Simulation summary

Task: estimate the LAK on r2SCAN geometries result for a Zn atom (bonded to 3 O; to 4 O without the defect; 1.63 Å from the defect) at an O vacancy with one H 2.9 Å away (charge -1; as H on metal; the missing O was bonded to 1 In and 3 Zn; the metals nearest to the vacant site are Zn at 1.5 Å, Zn at 1.6 Å, Zn at 1.9 Å, In at 2.7 Å and In at 2.9 Å) in non-crystalline In-Zn oxide of metal composition In:Zn = 1:2 (remark: such values missed their lab check; a learned potential made the glass; metals trap two of the electrons, and in HSE06 such forms are almost never as stable as charge +1).
Answer: ⁶⁷Zn NQCC (C_Q) 10.0 MHz

Q: What does r²SCAN give for a Zn atom (bonded to 4 O at 1.91 to 2.12 Å) (the higher in coupling of 2 such) in non-crystalline Ga-Zn oxide of metal composition Ga:Zn = 1:2 (defect-free, quenched sample 7) (remark: such values missed their lab check; a learned potential made the glass)?
A: The ⁶⁷Zn NQCC (C_Q) is 25.5 MHz and the asymmetry parameter of the nuclear quadrupole interaction is 0.81.

Q: What does HSE06 on r2SCAN geometries give for a Zn atom (neighbours O at 1.88, 1.89 and 1.89 Å; nearest metal Zn at 2.74 Å; 2.58 Å from the defect) at an O vacancy (charge +2; the missing O was bonded to 2 In and 2 Zn; nearest metals Zn at 2.0 Å, In at 2.4 Å, Zn at 2.6 Å, In at 2.9 Å and Zn at 3.3 Å) in non-crystalline In-Zn oxide of metal composition In:Zn = 1:5 (remark: such values missed their lab check; a learned potential made the glass)?
A: The ⁶⁷Zn NQCC (C_Q) is 54.4 MHz and the asymmetry parameter of the nuclear quadrupole interaction is 0.12.

Task: estimate the HSE06 on r2SCAN geometries result for a Zn atom (neighbours O at 1.87, 1.92, 2.02 and 2.08 Å; nearest metal Zn at 2.69 Å; 2.59 Å from the defect) at interstitial H (charge +1; as a hydroxyl; nearest metals Zn at 2.3 Å, Zn at 2.4 Å, Zn at 2.4 Å, Zn at 2.6 Å and Ga at 3.6 Å) in non-crystalline Ga-Zn oxide of metal composition Ga:Zn = 1:1 (remark: such values missed their lab check; a learned potential made the glass).
Answer: ⁶⁷Zn NQCC (C_Q) 20.7 MHz and asymmetry parameter of the nuclear quadrupole interaction 0.80